DFT results

Compound & Symmetry & System & Method & Remark & Result \\
\hline
atomic Mo adsorbed on Mo(110) precovered with 4.5 CN per nm² & - & supercell area of 1.12 nm² & r2SCAN+rVV10//rev-vdW-DF2 & the same calculation in rev-vdW-DF2 missed its lab check on clean surfaces & formation energy (against Mo(s)) 0.56 eV; change in adsorption energy from the clean surface (positive if weaker) -0.62 eV \\
(224̄1)[11̄00] STGB in hcp Os & - & - & LAK + Landauer transport & the same calculation in r2SCAN missed its lab check & specific resistance 0.807 fΩ m²; mean electron reflection probability 48.4 %; Landauer conductance per area 0.5991 ×10¹⁵ S/m² \\
hexagonal Ge & P6₃/mmc, No. 194 & 1/3[1̄21̄0](101̄0) slip, short-spacing cut, adjacent atomic layers separated by 1.15 Å & r²SCAN & not checked against measurements & unstable stacking fault energy (relaxed only along the normal) 1952 mJ/m²; fraction of the slip at the energy's maximum (relaxed only along the normal) 0.5; greatest restoring stress (relaxed only along the normal) 27.59 GPa \\
tetragonal P42/nmc phase of HfO₂ with 12.5% of its cations replaced by Ce atoms clustered on adjacent sites & - & Hf₂₈Ce₄O₆₄ cell at its equilibrium lattice parameters & LDA & the same calculation in r2SCAN+rVV10 missed its lab check; the tetragonal cell is distorted, and is tetragonal only on average & energy relative to the polar Pca21 phase 38.5 meV per formula unit \\